At the HSE06 hybrid DFT level, NaTlAu2I4 (I222, orthorhombic) shows a calculated energy gap of 3.36 eV.

According to DFT (PBEsol), V5ZnC2 (Immm, orthorhombic) has a calculated energy gap of 0.00 eV.

At the HSE06+D3(BJ) level, Si4H11NO2Te (Pmn21, orthorhombic) shows a calculated energy gap of 4.10 eV.

At the TASK level, Al4GaNP4 (Imm2) (+2% uniaxial strain along [001], other dimensions held) shows a calculated energy gap of 1.33 eV.

According to rev-vdW-DF2, hexagonal trinickel nitride (+3% (10-10) biaxial strain) has a calculated energy gap of 0.00 eV.

At the HISS level, Fe4Pt3Mn (Pmmm, orthorhombic) shows a calculated energy gap of 0.00 eV.

At the HSE06 hybrid DFT level, Y2TaN3O (Immm, orthorhombic) (with the lattice vectors of La2TaN3O) shows a calculated energy gap of 1.47 eV.

At the HSE06 hybrid DFT level, TiNiPt2AlGa (Pmm2, orthorhombic) (100% unlike-species pairs, Pmm2 ordering) shows a calculated energy gap of 0.00 eV.

According to DFT (PBEsol), MgZnTe2 (Pm, monoclinic) has a calculated energy gap of 1.55 eV.

At the HSE06 hybrid DFT level, V2Ir (I4/mmm, tetragonal) shows a calculated energy gap of 0.00 eV. When V2Ir (phase not stated) is measured, the band gap is 0 eV (a metal, no gap).

At the HISS level, Ta2Co9Ni (P4/mmm, tetragonal) (remark: doubtful: the cell isn't fully relaxed) shows a calculated energy gap of 0.00 eV.

According to HSE06 hybrid DFT, beta-MoB (Cmcm) (+1% biaxial strain in the (100) plane, other dimensions held) has a calculated energy gap of 0.00 eV. Measurements on unstrained MoB (β, Cmcm) find a band gap of 0 eV (metallic, no gap).